* Ru3Ta4 (P6/mmm): optB86b-vdW energy of formation -0.14 eV per atom
* SnGeSi (Imm2): LDA energy of formation 0.09 eV per atom
* LaGe2Al2 (I4/mmm): LDA (remark: doubtful: it includes the strain energy of another functional's geometry) energy of formation -0.44 eV per atom
* Sn3PbS4 (Cmmm): PBEsol energy of formation -0.49 eV per atom